{"formula": "interstitial C at the (211) twin boundary in θ-CuAl2", "case": "solute coverage of 1.36 nm⁻²", "xc": "r2SCAN", "remark": "not checked against measurements; may include another fault beside the boundary", "segregation energy from the same sort of site in bulk CuAl2 (negative if bound) at the most stable site [eV]": -0.20}